Simulation summary

compound & case & functional & remark & result \\
\hline
gaseous Fe(CO)(NO)⁺ & triplet, cation of: carbonyl(nitrosyl)iron & ωB97X-D3(BJ) & a ground state's spin is unsure & iron–carbon distance 2.072 Å; iron–nitrogen distance 1.754 Å; carbon–iron–nitrogen angle 157 degrees \\
gaseous Fe(CO)3(NMe3)⁺ & quartet, cation of: tricarbonyl(trimethylamine)iron & ωB97X-D3(BJ) & a ground state's spin is unsure & center–ligand internuclear distance R(Fe–C) 1.997 Å; iron–nitrogen distance 2.074 Å; carbon–iron–carbon angle 109 degrees; narrowest C–Fe–N angle 110 degrees; maximum C–Fe–N valence angle 111 degrees \\
gaseous Fe(C5Me5)2 & - & PBE0-D3(BJ) & - & Fe-L bond length (L bound through C) 2.040 Å; IAO atomic charge at the Fe centre 0.75 e; atoms-in-molecules (AIM) charge of the central Fe atom 0.75 e \\
gaseous Fe(CO)2⁻ & doublet, anion of: dicarbonyliron & ωB97X-D3(BJ) & a ground state's spin is unsure & center–ligand internuclear distance R(Fe–C) 1.809 Å; carbon–iron–carbon angle 180 degrees \\